Calculated properties

At the HSE level, Hf₃Zr₃CoSb₂ (P6̄2m) (remark: doubtful: it includes the strain energy of another functional's geometry) shows a formation energy of -0.6 eV/atom.

According to RPA@r²SCAN, TaMoN (P4/nmm) has a formation energy of -0.8 eV/atom.

At the LDA level, FeIrAs (P6̄2m) (same cell size and shape as FeCoAs) shows a magnetic moment of 0.7 μB/atom.

According to optPBE-vdW, Ca₂Cu₅Al₂ (P4/mmm) (remark: without LO-TO splitting) has a highest zone-center phonon of 303 cm-1.

According to SevenNet-l3i5 (machine-learned potential), CoRu₅Sn₆ (C2/m) has a volume of 19 Å³/atom.

At the HSE level, Ca₆SnSiO₂ (P4/mmm) (P4/mmm site ordering, fraction of unlike pairs = 67%) shows a volume of 22 Å³/atom.

At the r²SCAN+rVV10 level, SnTe₂ (P6₃mc) ((0001) in-plane biaxial strain of -3%) shows a density of states within about 0.2 eV of the Fermi level of 0.347 states/eV per atom and a mean in-plane stress, positive in tension of -2.068 GPa.

According to BEEF-vdW, BaSrMg₂Si₂ (P4mm) (ε_[100] = -2.4%, uniaxial) has a computed band gap of 0.0 eV.

At the PET-OMat-S (machine-learned potential) level, Y₃Ru₂Zn₄ (C2/m) ((001) in-plane biaxial strain of +2%) shows a volume of 20 Å³/atom.

According to r²SCAN, YGa₆As₇ (R3m) has a volume of 24 Å³/atom.

According to PET-MAD-S 1.6 (machine-learned potential), Cd₄SSe₂Te (R3m) has a shear modulus (Hill average) of 28.35 GPa, a Young's modulus (Hill average) of 73.98 GPa, an elastic constant C11 of 97.32 GPa, an elastic constant C12 of 44.10 GPa, an elastic constant C13 of 45.92 GPa and an elastic constant C33 of 101.6 GPa.

According to r²SCAN, In₂Ga₂PAsSb₂ (Amm2) has a volume of 28 Å³/atom.

At the GGA-PBEsol level, Sr₄MgZn₃Ge₄ (C2/m) shows a longitudinal speed of sound in a polycrystal of 4.382 km/s, a transverse speed of sound in a polycrystal of 2.695 km/s and an elastic Debye temperature of 305.4 K.

At the N12 level, C7H5NO5 (P-1) (-1.5% biaxial strain in the (001) plane) shows a hole mass (harmonic mean over directions) of 2.861 m_e.

At the PET-MAD-S 1.6 (machine-learned potential) level, Li₂AgAuSb₄ (P1) shows a volume of 25 Å³/atom.

According to LAK, AuAsF₆ (Fm3̄m) has a computed band gap of 0.9 eV.

At the r²SCAN+D3(BJ) level, MoSSe (Pm) shows an electron effective mass of 0.66 m_e.

At the HISS level, Ta₂MnPt₉ (P4/mmm) (same cell size and shape as Zr₂MnPt₉) shows a magnetic moment of 0.4 μB/atom.

According to LDA, CaInAlSe₄ (I4̄) ((100) in-plane biaxial strain of -1%) has an electron effective mass of 0.27 m_e.

At the PET-OMat-S (machine-learned potential) level, V₈Zn (I4/mmm) (ε_[100] = +0.5%, uniaxial) shows a volume of 14 Å³/atom.

According to r²SCAN, LaTiAl₂O₆ (P4/mmm) (same cell size and shape as LaYAl₂O₆) has a density of states within about 0.2 eV of the Fermi level of 0.137 states/eV per atom, a spin polarisation near the Fermi level of 100 % and a largest spin moment on one atom of 1.046 μB.

At the HSE level, Fe3Co2Ni7 (C2) (+2% biaxial strain in the (001) plane, other dimensions held) shows a computed band gap of 0.0 eV.

According to PET-OMAD-S (machine-learned potential), Zr2RuPt3Si4 (P-4m2) (at 15 GPa) has a volume of 15 Å³/atom.

At the PBEsol+SOC level, FeNi₂Ga (P4/mmm) (under 7.5 GPa) shows a density of states within about 0.2 eV of the Fermi level of 0.886 states/eV per atom, a largest spin moment on one atom of 2.331 μB and a largest orbital moment on one atom, in size of 0.081 μB.

At the EAM (force field) level, Ta₃Ni₂ (I4/mmm) shows a bulk modulus of 138 GPa.

At the r²SCAN level, Ba2Sr4N3H3 (C2/m) (+0.5% biaxial strain in the (010) plane) shows an electron effective mass of 0.59 m_e.

According to GGA-PBEsol, LaY2Co4Pb2 (C2/m) has a magnetic moment of 0.2 μB/atom.

At the HSE level, Cu₂CdGeS₂Te₂ (Fmm2) (ε_[001] = -0.75%, uniaxial) shows a longest distance from Cd to its first shell of neighbours of 2.787 Å.

At the GGA-PBEsol level, Cd₃HgS₄ (Amm2) shows an electron effective mass of 0.09 m_e.

According to rVV10, CrFe₅Pd₂ (I4/mmm) (remark: doubtful) has an orbital moment of the most magnetic element of -0.014 μB, a Poisson's ratio (Hill average) of 0.229, a longitudinal speed of sound in a polycrystal of 4.875 km/s, a transverse speed of sound in a polycrystal of 2.892 km/s and an elastic Debye temperature of 408.9 K.

At the SevenNet-l3i5 (machine-learned potential) level, V₂TiTa₂C₅ (R3m) shows a shear modulus (Hill average) of 158.7 GPa, a Young's modulus (Hill average) of 403.2 GPa, an elastic constant C11 of 503.8 GPa, an elastic constant C12 of 187.2 GPa, an elastic constant C13 of 200.2 GPa and an elastic constant C33 of 450.8 GPa.

At the GGA-PBEsol level, InFeIr2 (Fm-3m) shows a bulk modulus of 226 GPa.